Calculated properties

| Formula | System | Method | Remark | Result |
|---|---|---|---|---|
| bare (110)-oriented tungsten surface | ordered monolayer of the carboxylic acid C12H22O2 (R-COOH → RCOO* + ½ H2, R = undec-10-enyl) | rev-vdW-DF2 | this kind of calculation missed its lab check; at one density or more, a carboxylate has bent over, and binds through its carbon too | energetically most favorable coverage on a per-molecule basis (out of 3.54, 4.04 and 4.72) 3.54 molecules/nm² |
| pristine (010) surface of β-Ga₂O₃ | ordered monolayer of the amine C6H7N (R-NH2 → RNH2*, R = phenyl) | rev-vdW-DF2 | this kind of calculation missed its lab check | energetically most favorable coverage on a per-molecule basis (out of 1.46, 2.91 and 4.37) 1.46 molecules/nm² |
| uncovered (101̄0) surface of hexagonal wurtzite-type ZnO | ordered monolayer of the amine C10H6F17N (R-NH2 → RNH2*, R = 1H,1H,2H,2H-perfluorodecyl) | rev-vdW-DF2 | this kind of calculation missed its lab check | energetically most favorable coverage on a per-molecule basis (out of 1.99, 2.39 and 2.98) 1.99 molecules/nm² |
| bare (110)-oriented tantalum surface | ordered monolayer of the phosphonic acid C4H11O3P (R-PO(OH)2 → RPO3* + H2, R = butyl) | optB88-vdW on rev-vdW-DF2 geometries | this kind of calculation missed its lab check | energetically most favorable coverage on a per-molecule basis (out of 3.72, 4.35 and 5.21) 3.72 molecules/nm² |
| pristine (001) surface of β-Mo₂N | ordered monolayer of the amine C18H39N (R-NH2 → RNH2*, R = octadecyl) | optB88-vdW on rev-vdW-DF2 geometries | this kind of calculation missed its lab check; r2SCAN+rVV10's magnetism here may be an artefact | grafting density that minimizes the energy per molecule (candidates 3.69 and 5.54) 3.69 molecules/nm² |
| rutile GeO₂, clean (110) surface | ordered monolayer of the alcohol C10H5F17O (R-OH → RO* + H*, R = 1H,1H,2H,2H-perfluorodecyl, H* on a surface anion) | r2SCAN+rVV10 on rev-vdW-DF2 geometries | this kind of calculation missed its lab check; sensitive to the slab's thickness; at one density or more, protons moved, so the layer isn't quite the equation's product | energetically most favorable coverage on a per-molecule basis (out of 2.24, 2.8 and 3.74) 2.80 molecules/nm² |
| bare (111)-oriented gold surface | ordered monolayer of the phosphonic acid C6H2F5O3P (R-PO(OH)2 → RPO3H* + ½ H2, R = pentafluorophenyl) | r2SCAN+rVV10 on rev-vdW-DF2 geometries | this kind of calculation missed its lab check; without the herringbone reconstruction | energetically most favorable coverage on a per-molecule basis (out of 2.75, 3.43 and 3.92) 3.92 molecules/nm² |
| (001) face of bare monoclinic HfO₂ | ordered monolayer of the thiol C11H25NS (R-SH → RS* + H*, R = 11-aminoundecyl, H* on a surface anion) | rev-vdW-DF2 | this kind of calculation missed its lab check | grafting density that minimizes the energy per molecule (candidates 2.53 and 3.79) 3.79 molecules/nm² |
| bare RuAl(110) | ordered monolayer of the alkyne C8H6 (R-C≡CH → RCC* + ½ H2, R = phenyl) | BEEF-vdW on rev-vdW-DF2 geometries | this kind of calculation missed its lab check; r2SCAN+rVV10's magnetism here may be an artefact | grafting density that minimizes the energy per molecule (candidates 3.19 and 3.99) 3.99 molecules/nm² |
| bare (111)-oriented rhodium surface | ordered monolayer of the thiol C6H5F9S (R-SH → RS* + ½ H2, R = 1H,1H,2H,2H-perfluorohexyl) | optB88-vdW on rev-vdW-DF2 geometries | this kind of calculation missed its lab check | energetically most favorable coverage on a per-molecule basis (out of 2.3, 2.68 and 3.22) 3.22 molecules/nm² |
| bare Cu(110) | ordered monolayer of the thiol C10H5F17S (R-SH → RS* + ½ H2, R = 1H,1H,2H,2H-perfluorodecyl) | r2SCAN+rVV10 on rev-vdW-DF2 geometries | this kind of calculation missed its lab check; without the metal adatoms that real thiolates bind | energetically most favorable coverage on a per-molecule basis (out of 2.79, 3.19 and 3.72) 2.79 molecules/nm² |
| bare anatase TiO₂(101) slab | ordered monolayer of the phosphonic acid C11H23O3P (R-PO(OH)2 → RPO3H* + H*, R = undec-10-enyl, H* on a surface anion) | BEEF-vdW on rev-vdW-DF2 geometries | this kind of calculation missed its lab check; at one density or more, protons moved, so the layer isn't quite the equation's product | energetically most favorable coverage on a per-molecule basis (out of 2.58, 3.45 and 5.17) 3.45 molecules/nm² |
| bare GaN(101̄0) surface | ordered monolayer of the thiol C11H25NS (R-SH → RS* + H*, R = 11-aminoundecyl, H* on a surface anion) | optB88-vdW on rev-vdW-DF2 geometries | this kind of calculation missed its lab check | energetically most favorable coverage on a per-molecule basis (out of 2.43, 3.04 and 4.06) 4.06 molecules/nm² |
| rutile SnO₂, clean (110) surface | ordered monolayer of the thiol C6H5F9S (R-SH → RS* + H*, R = 1H,1H,2H,2H-perfluorohexyl, H* on a surface anion) | r2SCAN+rVV10 on rev-vdW-DF2 geometries | this kind of calculation missed its lab check; sensitive to the slab's thickness | energetically most favorable coverage on a per-molecule basis (out of 1.86, 2.33 and 3.11) 1.86 molecules/nm² |
| (001) face of bare monoclinic WO₃ | ordered monolayer of the thiol C11H25NS (R-SH → RS* + H*, R = 11-aminoundecyl, H* on a surface anion) | optB88-vdW on rev-vdW-DF2 geometries | this kind of calculation missed its lab check; at one density or more, protons moved, so the layer isn't quite the equation's product | grafting density that minimizes the energy per molecule (candidates 1.84 and 3.69) 3.69 molecules/nm² |
| bare ZrN(100) | ordered monolayer of the amine C4H11N (R-NH2 → RNH2*, R = butyl) | r2SCAN+rVV10 on rev-vdW-DF2 geometries | this kind of calculation missed its lab check | energetically most favorable coverage on a per-molecule basis (out of 3.18, 3.82 and 4.77) 3.18 molecules/nm² |
| bare AlN(101̄0) surface | ordered monolayer of the carboxylic acid C7H5F9O2 (R-COOH → RCOO* + H*, R = 1H,1H,2H,2H-perfluorohexyl, H* on a surface anion) | rev-vdW-DF2 | this kind of calculation missed its lab check | energetically most favorable coverage on a per-molecule basis (out of 2.16, 2.59 and 3.24) 2.16 molecules/nm² |